DFT results

We ran DD-RSH-CAM with spin-orbit coupling on Rb₂MgZn₂Si₂H₁₀ (space group #15) and found that its theoretical lowest direct band-to-band transition energy minus band gap in DD-RSH-CAM is 0.07 eV. We ran DD-RSH-CAM with spin-orbit coupling on molybdenum sulfide selenide (MoSeS) (space group #164) and found that its theoretical lowest direct band-to-band transition energy minus band gap in DD-RSH-CAM is 0.60 eV.